Calculated properties

formula, symmetry, method, computed electronic band gap [eV]
tetragonal Cr5W3, P4/mmm, HISS+SOC, 0.00
tetragonal antimonyl bromide, P4/nmm, HSEsol, 2.27